Simulation summary

| crystal | system | method | remark | result |
|---|---|---|---|---|
| Ru(dmpd)2 adsorbed on Ru(10-15) precovered with 5.9 NH per nm² | 1.69 nm² cell, dmpd: 2,4-dimethylpentadienyl | rev-vdW-DF2 | the layer rearranges into a higher form than its reference, and a lower one may exist; the search may have missed a lower arrangement of the layer | shortest Ru(adsorbate)–Ru(surface) bond length 2.65 Å; closest C(ads)–Ru(surf) contact 2.15 Å; closest H(ads)–Ru(surf) contact 1.94 Å; longest intra-adsorbate Ru-C bond length 2.38 Å; longest C-C bond length in the adsorbate 1.53 Å |
| RuCl₂(CO)₃ adsorbed on the Al-terminated RuAl(100) surface pre-covered by 22.3 Ru nm⁻² | in-plane cell area 1.07 nm² | rev-vdW-DF2 | the layer rearranges into a lower form than its reference; an adsorbed state may be short-lived; it may split as it lands; the layer has a lower arrangement that the search missed; the layer is metastable | shortest Ru(adsorbate)–Ru(surface) bond length 2.83 Å; closest C(ads)–Ru(surf) contact 1.99 Å; closest O(ads)–Ru(surf) contact 2.16 Å; closest Cl(ads)–Ru(surf) contact 2.29 Å; longest intra-adsorbate Ru-C bond length 1.95 Å; longest intra-adsorbate C-O bond length 1.25 Å |